Calculated properties

Calculations on a 2D slab of NbHfSe4 (-0.5% in-plane uniaxial strain perpendicular to the shortest lattice vector) with PBEsol+SOC (remark: doubtful) yield a near-Fermi-level density of states (DOS, window half-width ≈ 0.2 eV) of 0.427 states/eV per atom.